Crystal & Space group & System & Functional & Remark & Result \\
\hline
3C-silicon carbide & - & interstitial S (S$_{i}$) diffusion, neutral charge state & HSE06 & r2SCAN's barrier changed by +0.32 eV from the smaller supercell to the larger, so it may not be converged in the cell's size & three-dimensional migration energy 1.39 eV \\
Mg3CdTe4 & P-43m & Te migration by the interstitial mechanism, path: the easiest & r2SCAN+rVV10 on a learned potential's paths & - & migration barrier 0.33 eV \\
HfSiO4 & - & N migration by the interstitial mechanism, zircon-type, charge +3 & RPA+ on HSE06's orbitals & this method missed its lab check & three-dimensional diffusion barrier 2.57 eV \\
corundum alumina & - & interstitial In (In$_{i}$) diffusion, 1+ charge state & r2SCAN & - & E$_{m}$ along [0 0 1] 1.58 eV; upper-bound migration barrier for 3D percolation 2.28 eV \\
HfO2 & Pca21 & Au migration by the interstitial mechanism, polar orthorhombic, charge +3 & HSE06 & - & E$_{m}$ along [0 0 1] 2.27 eV \\
AlN (aluminum nitride) & - & vacancy-assisted diffusion of substitutional La on Al sites, 3- charge state & HSE06 & - & migration energy in the (0 0 1) plane 3.26 eV \\
GaAs & - & Se migration by the vacancy mechanism, zinc-blende, on As's site, paired with a vacancy of As, charge +2 & r2SCAN & The guest and the vacancy have formal charges of one sign, so they may repel, and be kept together only by the definition; this method missed its lab check & three-dimensional diffusion barrier 2.29 eV \\
Zn$_{3}$BeS$_{4}$ & I$\bar{4}$2m & interstitial Zn (Zn$_{i}$) diffusion, ion charge: 2, path: the easiest & HSE06 on a learned potential's paths & - & migration barrier 0.67 eV \\
ZnTe (zinc telluride) & - & interstitial N (N$_{i}$) diffusion, neutral charge state, unpaired electrons: 1 & RPA+ on HSE06's orbitals & The search reached its limit of time before it had tried every likely hop, so a lower path is likelier than usual; this method missed its lab check & three-dimensional diffusion barrier 0.82 eV \\
fluorite-type calcium fluoride & - & interstitial Zn (Zn$_{i}$) diffusion, neutral charge state & r2SCAN & - & three-dimensional migration energy 1.07 eV \\
AlAs (aluminum arsenide) & - & vacancy-assisted diffusion of substitutional Ge on Al sites, 2- charge state & HSE06 & - & three-dimensional migration energy 2.23 eV; energy of the highest saddle point for an impurity jump 2.23 eV \\
hexagonal boron nitride & - & interstitial Br (Br$_{i}$) diffusion, 1- charge state & RPA+ on r2SCAN's orbitals & this method missed its lab check & diffusion barrier in the (0 0 1) plane 0.18 eV \\
GaN & - & N migration by the vacancy mechanism, wurtzite, charge +3 & RPA+ on r2SCAN's orbitals & not checked against measurements & E$_{m}$ (second-shortest jump, 3.18 Å) 2.50 eV \\
MgO (magnesium oxide) & - & interstitial Na (Na$_{i}$) diffusion, 1+ charge state & HSE06 & - & three-dimensional migration energy 0.31 eV \\
tetragonal strontium titanate & - & interstitial Br (Br$_{i}$) diffusion, 1- charge state & r2SCAN & r2SCAN's barrier changed by +0.34 eV from the smaller supercell to the larger, so it may not be converged in the cell's size & three-dimensional migration energy 1.95 eV \\
C & Fd-3m & Hf migration by the interstitial mechanism, diamond-cubic, charge +1, unpaired electrons: 1 & HSE06 & In r2SCAN a form with the displaced host atom further from the guest, or the host further rearranged, lies up to 1.2 eV below the lowest compact form & three-dimensional migration energy 2.50 eV \\